Q: What does HSE06 hybrid DFT give for Ti$_2$Ni$_3$(001) (Cmcm, #63) (slab thickness = 8.5 Å)?
A: The theoretical band gap is 0.00 eV.

Q: What does HSE06 hybrid DFT give for As substituting for Bi in K2InBiBr6 (R3) (1 in 4)?
A: The theoretical widest gap near the Fermi level is 2.334 eV and the theoretical gap between filled and empty levels is 2.334 eV.